Calculated properties

- Ru(C₂H₄)Cl₃/RuAl(110) with mixed Al/Ru termination: rev-vdW-DF2 r(Ru–H) within the adsorbate 1.84 Å, r(C–H) within the adsorbate 1.17 Å, length of the longest Ru-Cl bond within the adsorbed species 2.41 Å